| formula | symmetry | system | theory | remark | E_seg at the site nearest the fault plane, negative for binding [eV] |
|---|---|---|---|---|---|
| Ti | P63/mmc | W on Ti's site at the top of the slip by 1/3[-12-10] on (10-10) | DFT (r2SCAN) | not checked against measurements; this method probably overstates the magnetism | -0.358 |